Computed values

formula; symmetry; system; method; result
ZrCuIn5; No. 123; -; GGA-PBEsol; volume 21.3 Å³/atom
ordered AuBr1.5Cl0.5; No. 6; under an applied pressure of 8 GPa; optB86b-vdW; calculated band gap 0.00 eV
ordered LiSn0.5Ge0.5SeS; No. 8; -; HSE; "mean distance from S to its 3 nearest neighbours 2.430 Å; mean distance from Se to its 3 nearest neighbours 2.504 Å"
NaLi2MoF6; No. 148; +3% [0001] uniaxial strain; GGA-PBEsol; lowest optical phonon at the zone centre (negative if imaginary) 106.0 cm⁻¹